{"formula": "Cs2Sn2ICl5", "sg": "Amm2", "xc": "HSE06 with spin-orbit coupling", "excess of the least direct gap over the band gap with spin-orbit coupling in HSE06 [eV]": 0.01}